Calculated properties

crystal; symmetry; theory; result
MgB4O7; Cmcm; r²SCAN; "electron density of states mass 0.60 m_e; effective density of conduction states at 300 K 1.2e+19 per cm³; distance to the next conduction band 0.86 eV; hole mass 1.8 m_e; hole density of states mass 3.1 m_e; effective density of valence states at 300 K 1.3e+20 per cm³"
C₆H₇ClN₂O₂; No. 2; r²SCAN+rVV10; "nearest neighbours (H–N) 1.03 Å; nearest neighbours (C–H) 1.08 Å; nearest neighbours (O–N) 1.22 Å; nearest neighbours (C–C) 1.38 Å; nearest neighbours (H–Cl) 2.09 Å"
Ce₂YTiN₅; No. 36; r²SCAN; "electron mass (along c) 3.6 m_e; electron mass (along a) 3.9 m_e"
CoPt₂Cu; No. 123; r²SCAN; "site moments (Co) 2.23 μB; site moments (Pt) 0.28 μB; site moments (Cu) 0.03 μB"
barium manganese fluoride; No. 36; r²SCAN+U; "quadrupole coupling size (Mn) 10.2 MHz; highest NQR line (Mn) 3.01 MHz"
Rb₅Np₂O₈(O₂)₂; No. 12; r²SCAN; net spin moment (with spin-orbit coupling) 0.27 μB per formula unit
Sr3Al2ZrO9; P-3m1; r²SCAN; "permittivity at 633 nm (ε1) 1.4; permittivity at 633 nm (ε2) 0.52"
Sc₄CuIn₃; No. 123; r²SCAN; "electrons per atom (filled shells, In 5p) 2.5; band centre from the Fermi level (filled shells, In 5p) -2.57 eV"
Pt2Te3Se; C2/m; HSE06; calculated band gap with spin-orbit coupling 0.00 eV
ScSbO₄; No. 15; r²SCAN; energy of formation -2.49 eV/atom
FeRhSi; No. 129; r²SCAN; "permittivity at 633 nm (ε1) 4.2; permittivity at 633 nm (ε2) 23"
Pd₈Al; No. 139; r²SCAN; resistivity times mean free path along worst axis 7.94 ×10⁻¹⁶ Ω m²